Simulation summary

At the PBEsol level, Sn2CGe (space group P-4m2) (at 4 GPa) shows a lattice constant a of 3.846 Å, a lattice constant c of 5.592 Å, a density of 6.465 g/cm³, a mean distance to the nearest neighbour of 2.314 Å, a shortest distance from Ge to its first shell of neighbours of 2.529 Å and a longest distance from Ge to its first shell of neighbours of 2.529 Å.
At the HSE06@PBE level, an ultrathin sheet of PbSnSSe (-1.5% biaxial strain in its plane) shows a computed smallest direct gap of 1.800 eV.